First-principles data

UGe2 (space group Cmmm), ε_biax = +4.5% in the (100) plane by HSE → calculated Eg 0.00 eV; vs measured: unstrained UGe2 (orthorhombic, Cmmm): band gap = 0 eV (a metal, no gap)